Computed values

H interstitial near the interfaces of HfO2 on SiO2 on Si(001), depth 0.2 Å in Si at interface 1 (top (001) Si face against SiO2), bonded to 2 Si in charge state +1 and to 1 Si in charge state -1 by DFT-HSE06 (remark: one site in one model) → total spin magnetisation in charge state 0 1 μ_B, d(H–Si), shortest bond of the H atom, q = 0 1.486 Å, q_IAO(H), charge state 0 -0.15 e, highest Hirshfeld atomic spin density, on Si, q = 0 0.46 μ_B
beta-Ga2O3, gallium-site mercury (Hg(Ga)), Ga site in a shell of 6 O, mean radius 2.00 Å, charge states +1 and 0 with net moments of 2 μB and 1 μB respectively by DD-r2SCAN (remark: the host also self-traps holes; such barriers missed their lab check, and real ones can be far lower) → classical hole capture barrier at charge 0 from the configuration coordinate diagram 0.26 eV, Marcus-theory energy barrier to hole capture, initial charge 0 0.20 eV
HNMe2 adsorbed on hydroxylated wurtzite ZnO(0001), with 5.6 bridging OH per nm², associative (non-dissociative) adsorption at 0.92 nm⁻² by r2SCAN+rVV10 (remark: not checked against measurements; the slab has an unscreened polarization field; a bond of the surface opens) → adsorption energy, defined as E(adsorbate/surface) − E(surface) − E(free adsorbate) -1.13 eV
reaction vtms* → Si(CH3)2(CHCH2)* + CH3* on Cu(111), vtms: vinyltrimethylsilane, SiC5H12 by RPBE//rev-vdW-DF2 (remark: the reactant is unbound in this method, so this means little) → forward activation barrier from the adsorbed reactant 1.84 eV
intermediate in the aqueous cleavage of the Ge-O bond of Ge(OH)3-OGe(OH)3 (a cluster model of GeO2) by HO2⁻ (keeping its O-O bond), 3 further explicit waters, etchant at 1 mol/L, associative path; at this point: adduct by ωB97M-V/SMD//B3LYP-D4 → Wiberg bond index (WBI) for the Ge-O bond to the departing group 0.56, net atomic charge of the germanium centre from intrinsic atomic orbitals 1.71 e, q_IAO(leaving O) -0.95 e
a-InGaZnO (In:Ga:Zn = 5:1:3), O atom (bonded to 3 In and 1 Zn; 2.56 Å from the defect) at an O vacancy holding one H (charge -1; as H on metal; the missing O was bonded to 2 In, 1 Ga and 1 Zn; nearest metals In at 1.8 Å, In at 1.9 Å, In at 2.7 Å, In at 3.3 Å and Ga at 3.6 Å) by DFT-r2SCAN (remark: such values missed their lab check; a learned potential made the glass; it may ionize in a larger cell; metals trap two of the electrons, and in HSE06 such forms are almost never as stable as charge +1) → oxygen-17 quadrupolar coupling C_Q -1.52 MHz, EFG tensor asymmetry 0.89
wurtzite AlN (P63mc), N on Al's site, charge +1, spin 1/2, about Cs symmetry, nucleus: Al with 4 N at 1.86 to 2.11 Å, 3.12 Å from the atom with the most spin by DFT-HSE06 (remark: the isotropic part lacks core polarization) → ²⁷Al isotropic hyperfine coupling constant 23.9 MHz, axial part b of the aluminum-27 hyperfine interaction (A∥ = A_iso + 2b) 3.18 MHz
an extra Ga atom in amorphous SiO2 of ordinary density, built by bond switching, mean over cells' lowest sites by DD-PBE0 on r2SCAN geometries (remark: not checked against measurements; the glass is a bond-switching model) → ε(3+/+) − Ev 2.97 eV, ε(+/0) − Ev 7.61 eV
Ga-terminated GaAs(001)/Al2O3 heterostructure, Al atom (bonded to 5 O at 1.82 to 1.93 Å; 6.4 Å into the amorphous Al2O3 from the interface) in a stack by HSE06 ΔSCF (remark: atoms' shifts narrowly missed their lab check; one small model of the interface; the frozen core made Al's shifts 12% off in test molecules) → ΔBE(Al 2p) vs. the amorphous Al2O3 interior mean 0.92 eV
amorphous InGaO_x (In/Ga = 1/2), H atom (of a hydroxyl; nearest O at 0.995 and 1.59 Å; its O has Ga at 1.89 Å (which has 5 O), In at 2.22 Å (6 O)) at interstitial H (charge +1; as a hydroxyl; nearest metals Ga at 2.4 Å, Ga at 2.5 Å, In at 2.6 Å, In at 2.9 Å and In at 3.1 Å) by DFT-r2SCAN (remark: such values missed their lab check, which had only other elements; a learned potential made the glass) → nuclear quadrupole coupling constant C_Q of ²H 0.198 MHz, EFG tensor asymmetry 0.10
cubic Y2O3 (Ia-3), La on Y's site, on the 8a site with 6 O neighbours at a mean 2.28 Å by DFT-r2SCAN → Q_Bader(La), q = 0 2.10 e, Q_Bader(La), q = -1 1.72 e
InGaZnO4 (amorphous, low density, 5.24 g/cm³), O atom (bonded to 2 Ga and 1 Zn; to 1 In and 2 Ga without the defect; 2.89 Å from the defect) at interstitial H (charge -1; as a hydroxyl; nearest metals Zn at 2.5 Å, In at 2.5 Å, In at 2.6 Å, Zn at 2.6 Å and In at 3.6 Å) by DFT-r2SCAN (remark: not checked against measurements; a learned potential made the glass; metals trap two of the electrons, and in HSE06 such forms are almost never as stable as charge +1; includes a lasting rearrangement of the glass; without the cell's charged background, about 0.2 eV higher per unit of positive charge; with the core hole its sign may differ) → initial-state O 1s core-level binding energy shift relative to the O average in the defect-free film 0.34 eV, ΔEB(O 1s, initial state) with respect to the same site in the defect-free cell -0.17 eV